| crystal | symmetry | system | method | remark | result |
|---|---|---|---|---|---|
| W (110), bare | - | reaction Ta(NtBu)(NMe2)3 → Ta(NMe2)3* + NtBu* (Ta(NtBu)(NMe2)3 = (tert-butylimido)tris(dimethylamido)tantalum), 1.13 nm² cell, gas at 10 Pa | transition-state theory on rev-vdW-DF2//r²SCAN+rVV10 | this method missed its lab check on sticking probabilities; crowded by its periodic images; with estimated vibrations | base-10 logarithm of the unimolecular rate constant from the adsorbed state in s⁻¹ at 250 °C 5.9 |
| β-silicon nitride | P6_3/m | Y dopant on a Si site (YSi), charge 0, spin 1/2, about Cs symmetry, nucleus: N with 2 Si at 1.73 Å and 1 Y at 2.17 Å, with the most spin | r²SCAN on HSE06 geometries | in a test radical the isotropic part was over 25% off the all-electron value | isotropic part of the nitrogen-14 hyperfine tensor 38.1 MHz; ¹⁴N anisotropic hyperfine constant b (A∥ = a + 2b) 30.8 MHz |
| InGaZnO4 (amorphous, low density, 4.75 g/cm³) | - | O atom (bonded to 2 In, 1 Ga and 1 Zn; 3.92 Å from the defect) at interstitial H (charge +1; as a hydroxyl; nearest metals Ga at 2.5 Å, Ga at 2.5 Å, Zn at 2.6 Å, In at 2.9 Å and In at 3.2 Å) | HSE06 on r²SCAN geometries | such values missed their lab check; a learned potential made the glass; the structure isn't a minimum in HSE06 | C_Q (e²qQ/h) of ¹⁷O -2.78 MHz |
| Sc-doped tetragonal (P42/nmc) ZrO2 with Sc on 18.8% of cation sites and compensating vacancies on 4.69% of O sites | - | stress-free, one quasi-random Zr26Sc6O61 cell | r²SCAN+rVV10 | not checked against measurements | BH 203 GPa; shear modulus (Voigt–Reuss–Hill average) 82 GPa |